compound & system & functional & remark & result \\
\hline
OH-terminated α-cristobalite SiO₂(101) with 4.9 OH nm⁻² as single silanols & reaction O-InEt2* + H2O → O-InEt(OH)* + C2H6 (co-reactant's ligand exchange; following O-H* + InEt3 → O-InEt2* + C2H6; the grafted In is bonded to one O and one OH of the surface), 1.63 nm² cell & rev-vdW-DF2//r2SCAN+rVV10 & not checked against measurements; includes a rearrangement of the surface & E(pre-reaction complex) − E(surface) − E(gas-phase reactant) -0.67 eV \\
bare GaAs(110) & reaction H2 → H* + H* (dissociative adsorption), 1.35 nm² cell & rev-vdW-DF2//r2SCAN+rVV10 & not checked against measurements & adsorption energy before reaction, E(adsorbed) − E(separated) -0.05 eV; energy of the product relative to the separated reactants 0.49 eV; reaction energy at the most stable site found, from separated reactants to product 0.00 eV \\
F/NH-terminated a-Si₃N₄ (4.3 F/nm², 4.3 NH/nm²) & etch step (*N)3SiF + FNO(g) → (*N)2SiF2 + *N(NO) (FNO breaking the Si-N back bond), at the Si that starts bonded to F at 1.58, N at 1.73, N at 1.77 and N at 1.80 Å, whose 1.77 Å bond breaks, 1.16 nm² cell & RPBE//r2SCAN+rVV10 & not checked against measurements; one patch of a glass that a learned potential made; one site of one small amorphous model; the surface is metastable, as it has a lower form & E_ads = E(surface + reactant) − E(surface) − E(reactant) -0.02 eV; reaction energy from separated reactants to product at the most favorable site found -0.56 eV \\
F-terminated Si₀.₅Ge₀.₅(100)-(2×1) surface with one F per dimer atom & etch step (*Ge)2SiF2 + F2(g) → (*Ge)SiF3 + *GeF (F2 breaking the Si-Ge back bond; once the site has reacted with 1 F2), at a site where one Si atom starts bonded to F at 1.58, F at 1.59, Ge at 2.37, Ge at 2.37 Å, 1.22 nm² cell & r2SCAN+rVV10 & not checked against measurements; one random arrangement of the alloy & E_ads of the reactant prior to reaction (more negative = stronger binding) -0.23 eV \\
Si(100)-2×1 with each dimer capped by one NH₂ and one H and all NH₂ aligned along one side of the row & etch step (*Si)2(*SiH)Si(NH2) + H2O(g) → (*Si)2Si(NH2)(OH) + *SiH2 (H2O breaking the Si-Si dimer bond), 1.18 nm² cell & rev-vdW-DF2//r2SCAN+rVV10 & not checked against measurements & E_ads = E(surface + reactant) − E(surface) − E(reactant) -0.52 eV; E(product) − E(separated reactants) -0.90 eV \\
Al₂O₃(0001) (α phase, clean surface) & etch step CF3I(g) → CF3 (on 1 O) + I (on 1 Al), with the surface's O-Al and O-Al formed (CF3I breaking its C-I bond), 1.37 nm² cell & HSE06-D3(BJ)//r2SCAN+rVV10 & not checked against measurements & E_ads = E(surface + reactant) − E(surface) − E(reactant) -0.73 eV; E(product) − E(separated reactants) -1.74 eV \\
(2×1)-reconstructed Ge(100) surface with each dimer atom capped by a single H & etch step (*Ge)2(*GeH)Ge• + PF5(g) → (*Ge)2(*GeH)GeF + PF4(g) (the dangling bond taking F from PF5), 1.28 nm² cell & r2SCAN+rVV10 & not checked against measurements; a state is metallic, and so sensitive to the k-mesh & E_ads = E(surface + reactant) − E(surface) − E(reactant) -0.46 eV \\
otherwise clean A-face InP(111) in the 2×2 reconstruction & reaction H2(g) + CH3* → H* + CH4(g) (exchange with a surface group; the molecule's H atom bonds to the surface group's C atom, and the rest of the molecule stays on the surface) at a surface In atom, a neighbouring P bears H, 1.80 nm² cell & r2SCAN+rVV10 & not checked against measurements & adsorption energy before reaction, E(adsorbed) − E(separated) -0.06 eV; energy change on going from the separated reactants to the separated products -0.42 eV; reaction energy excluding product desorption (separated reactants to adsorbed products) -0.60 eV; E_des of the gaseous product 0.18 eV \\
hydroxylated monoclinic HfO2(-111), with 2.3 terminal OH and 2.3 bridging OH per nm² & reaction O-H* + Si2H6 → O-SiH3* + SiH4 (first ligand exchange), 1.31 nm² cell & RPBE//r2SCAN+rVV10 & not checked against measurements & E(pre-reaction complex) − E(surface) − E(gas-phase reactant) 0.27 eV; final-state energy with the by-product desorbed, referenced to the isolated reactants -0.63 eV; E(separated products) − E(separated reactants) at the best site found -0.36 eV; energy change on going from infinitely separated reactants to surface-bound products, before any desorb -0.46 eV; desorption energy E_des of the gaseous product -0.17 eV \\
fluorinated monoclinic ZrO2(-111), with 18.0 F per nm² & ligand transfer F* + CCl4 → Cl* + CFCl3, which hands Cl to a top Zr atom (originally bonded to 5 F and 3 O), 1.33 nm² cell & rev-vdW-DF2//r2SCAN+rVV10 & not checked against measurements; the starting site has a lower form; the surface is metastable, as it has a lower form & E_ads of the reactant prior to reaction (more negative = stronger binding) -0.35 eV; E(adsorbed products) − E(separated reactants) 0.62 eV; ΔE (separated reactants → separated products, most stable surface structure found) 0.23 eV \\
bare (10-10) face of AlN & reaction PH3(g) → PH2* + H* (dissociative adsorption; PH2 goes to the Al atom and H to the N atom) at two bonded surface atoms (bare Al and bare N), 1.23 nm² cell & r2SCAN+rVV10 & not checked against measurements & E(pre-reaction complex) − E(surface) − E(gas-phase reactant) -1.16 eV; energy of reaction from isolated reactants to product -2.48 eV \\
hydroxylated wz-ZnO(0001) with 5.6 bridging OH per nm² & reaction O-SnBr3* + H2O → O-SnBr2(OH)* + HBr (co-reactant's ligand exchange; following O-H* + SnBr4 → O-SnBr3* + HBr; the grafted Sn is bonded to one O and one OH of the surface), 1.08 nm² cell & RPBE//r2SCAN+rVV10 & not checked against measurements; the polar slab has an unscreened field; the reference surface relaxed to a lower form & adsorption energy before reaction, E(adsorbed) − E(separated) -0.68 eV \\
HfF4(-111) & ligand transfer F* + SiCl2(CH3)2 → Cl* + SiFCl(CH3)2, which hands Cl to a top Hf atom (originally bonded to 6 F), 1.78 nm² cell & r2SCAN+rVV10 & not checked against measurements & E_ads of the reactant prior to reaction (more negative = stronger binding) -0.66 eV; energy change of reaction, separated reactants to products after desorption -0.26 eV; E(adsorbed products) − E(separated reactants) -0.59 eV; desorption energy (E_des) of the gas-phase product 0.33 eV \\
otherwise H-saturated diamond(001)-2×1 slab & reaction H(g) + F* → HF(g) (abstraction by a radical) at a surface C atom, a neighbouring C bears H, 1.01 nm² cell & ωB97M-V//r2SCAN+rVV10 with a CCSD(T) cluster correction & not checked against measurements & adsorption energy before reaction, E(adsorbed) − E(separated) 0.01 eV; energy change on going from the separated reactants to the separated products -0.69 eV; reaction energy excluding product desorption (separated reactants to adsorbed products) -1.05 eV; E_des of the gaseous product 0.36 eV \\
six-coordinated surface site of ScF₃(100) & ligand transfer F* + AlCl(CH3)2 → CH3* + AlFCl(CH3), which hands CH3 to a top Sc atom (originally bonded to 6 F), 1.62 nm² cell & r2SCAN+rVV10 & not checked against measurements & E_ads of the reactant prior to reaction (more negative = stronger binding) -2.39 eV; energy change of reaction, separated reactants to products after desorption 0.70 eV; E(adsorbed products) − E(separated reactants) -2.19 eV; desorption energy (E_des) of the gas-phase product 2.89 eV \\
unpassivated MgO(100) surface & ligand transfer O* + COF2 → O-COF* + F*, which hands F to a top Mg atom (originally bonded to 5 O), 1.41 nm² cell & rev-vdW-DF2//r2SCAN+rVV10 & not checked against measurements & E_ads of the reactant prior to reaction (more negative = stronger binding) -1.23 eV; E(product) − E(separated reactants) -0.67 eV \\